First-principles data

formula & space group & theory & result \\
\hline
V$_2$ZnO$_2$F$_8$ & P$\bar{1}$, no. 2 & r2SCAN+rVV10 & B/G 1.51; compressional wave velocity 3.43 km s⁻¹; transverse acoustic velocity 2.03 km s⁻¹; v$_m$ 2.25 km s⁻¹; Debye temperature (Θ$_D$) 282 K; minimum lattice thermal conductivity 0.74 W m⁻¹ K⁻¹ \\
AcAg2F6 & C2/m & r²SCAN & ⟨q$_{Bader}$⟩(Ag) 1.01 e; ⟨q$_{Bader}$⟩(Ac) 2.53 e; ⟨q$_{Bader}$⟩(F) -0.76 e \\
Pd$_5$Ti$_4$ & P6$_3$/mcm, no. 193 & r²SCAN & DOS(E$_F$) 0.84 per eV per atom \\
ZnNi$_2$V & P4/mmm, no. 123 & r²SCAN & enthalpy of formation -0.22 eV/atom \\
Ga$_4$Ca & I4/mmm, no. 139 & r²SCAN & Im ε$_{inter}$ at ħω = 0.5 eV 48; Im ε$_{inter}$ at ħω = 0.75 eV 22; Im ε$_{inter}$ at ħω = 1 eV 17; Im ε$_{inter}$ at ħω = 1.25 eV 16; Im ε$_{inter}$ at ħω = 1.5 eV 23; Im ε$_{inter}$ at ħω = 2 eV 31 \\
CrCoAgF$_6$ & P$\bar{3}$1c, no. 163 & r2SCAN+U & magnetic moment on the cobalt atom 2.65 μ_B; magnetic moment on the chromium atom 2.42 μ_B; magnetic moment on the fluorine atom 0.04 μ_B \\
Au$_7$Cu$_3$Pd & P3m1, no. 156 & r²SCAN & worst-axis ρ$_{0λ}$ 15.9 ×10⁻¹⁶ Ω m² \\
C20H17NO8S2 & P1 & r2SCAN+rVV10 & B/G 3.11; compressional wave velocity 3.17 km s⁻¹; transverse acoustic velocity 1.50 km s⁻¹; v$_m$ 1.69 km s⁻¹; Debye temperature (Θ$_D$) 231 K; minimum lattice thermal conductivity 0.72 W m⁻¹ K⁻¹ \\